{"compound": "Si27C18O45H54 model of porous organosilicate glass (SiCOH) with two methyls for every three silicon atoms", "system": "reaction Si-O + HCl → Si-Cl + H-O of one molecule with one Si-O bond, attack on Si bonded to 3 O and 1 C, cleaving one typical 1.62 Å bond to O that bridges 2 Si at 150°", "method": "r²SCAN on r²SCAN+rVV10 geometries", "remark": "barely checked against measurements; the glass is a bond-switching model; probably about 0.2 eV too low, to judge by coupled cluster on molecules", "ETS (vs. free gas + empty glass) [eV]": 1.35, "Ea (from the molecule's lowest state next to the bond) [eV]": 1.59}
{"compound": "TiN(100) (clean surface)", "system": "reaction WF6 → WF5* + F* at a full inhibitor layer of acetylacetone (enol) (bound by Hacac → C5H7O2* + ½ H2; 3.4 per nm²), less one molecule per cell,, 1.78 nm² supercell", "method": "rev-vdW-DF2//r²SCAN+rVV10", "remark": "not checked against measurements; the top may be a constrained point on the way into the layer", "ΔE‡ relative to the separated reactants [eV]": -0.56, "shift of the transition-state energy by the inhibitor, inhibited less uninhibited surface, each at its best site [eV]": 1.80}